{"formula": "pyridine adsorbed on hydroxylated α-Al2O3(1-102), with 4.1 terminal OH and 4.1 bridging OH per nm²", "case": "coverage 0.82 per nm², intact", "xc": "rev-vdW-DF2//r2SCAN+rVV10", "remark": "not checked against measurements", "energy of adsorption, negative when adsorption is favorable [eV]": -1.44}
{"formula": "reaction Ir(hfac)(CO)2* → Ir(hfac)(CO)* + CO* on Ir(211) precovered with 7.7 NH per nm²", "case": "1.82 nm² cell, hfac: hexafluoroacetylacetonate", "xc": "rev-vdW-DF2", "remark": "this method missed its lab check on clean surfaces' barriers; the top lies below the separated reactants or products", "ETS − E(gas-phase reactant) [eV]": -1.67}